- Cu1 Ga1 S4 Zn2 (space group I-42m): TASK hole effective mass mh* harmonically averaged over directions 0.740 m0
- Br1 Cl2 Cs1 Hg1 (space group P21/m): PBEsol hole effective mass mh* harmonically averaged over directions 1.085 m0, shear modulus (VRH average) 3.42 GPa, VRH-averaged elastic modulus E 8.89 GPa, maximum zone-centre vibrational frequency of the computational cell 262.3 cm⁻¹, polycrystalline Poisson's ratio ν (Hill average) 0.301, polycrystalline longitudinal sound velocity 1.647 km s⁻¹